Q: What does rev-vdW-DF2 give for a Li_Mg center (site 1 of 2) in H4 Mg3 O5 in P-3m1 (on 1 of 12 sublattice sites) (remark: doubtful: the cell isn't fully relaxed)?
A: The M_tot per cell is 0.829 Bohr magnetons and the maximum atom-resolved spin moment is 0.191 Bohr magnetons.

Task: estimate the hybrid DFT (HSE06) result for a Hf_Nb center in Li2 Nb1 O6 Ta1 in R-3 (on 1 of 4 sublattice sites) (remark: doubtful).
Answer: M_tot per cell 1 Bohr magnetons

Task: estimate the DFT-PBEsol result for a N_i[0] center in Al2 In1 N6 Y3 in P31m (periodic cell with 36 atoms).
Answer: M_tot per cell 1 Bohr magnetons and maximum atom-resolved spin moment 0.306 Bohr magnetons

Task: estimate the DFT-PBE result for a V_Si[0] center in O4 Si1 Sn1 in I4_1/amd (periodic cell with 36 atoms).
Answer: M_tot per cell 4 Bohr magnetons and maximum atom-resolved spin moment 0.696 Bohr magnetons